Calculated properties

r2SCAN+rVV10 gives Si2N2O(010) [Cmc21] on Co(10-11) [P63/mmc] (remark: this method missed its lab check) an optical dielectric constant of the film along the surface normal of 3.27. r2SCAN+rVV10 gives BiVO4(010) [C2/c] on HfO2(100) [Pca21] a work of separation W_sep of 2.35 J m⁻², a shortest interatomic distance across the interface of 2.23 Å and a dipole potential step across the interface of -0.20 eV.